## monoclinic HfO2, Hf monovacancy, total magnetic moment 1 μB for q = -1 and 0 μB for q = -2, metastable configuration at q = -1
r²SCAN + one-dimensional multiphonon theory with HSE06 coupling results
remark: one charge is never the lowest (negative U); the host also self-traps holes; from an extrapolated curve; near or past the s-wave limit, so it only shows fast capture; depends on where the coupling is taken; such values missed their lab check badly, and real capture can be far faster
direct multiphonon capture cross-section at 300 K (hole capture at charge -2): 7.8e-13 cm²